B2 ZnAu
functional: AM05
density of states within about 0.2 eV of the Fermi level: 0.237 states/eV per atom
mean Fermi velocity: 14.56 10⁵ m/s
energy relative to the P63/mmc structure: -123.5 meV/atom